Computed values

3C-SiC:ClV⁺ with back Sn/Sn/Sn and strain (%) = (−1.4, +0.6, −1) by our DFT code (PBE, 216 sites) => zero-field splitting D 875.8 MHz, rhombic splitting E 25.4 MHz, contact coupling a of ¹³C at C1 57.5 MHz, dipolar coupling b of ¹³C at C1 20.4 MHz
NV⁻ in diamond at (+0.6, +0.6, 0)% strain by VASP (HSE06) => zero-field splitting D 3235 MHz, rhombic splitting E 0.977 MHz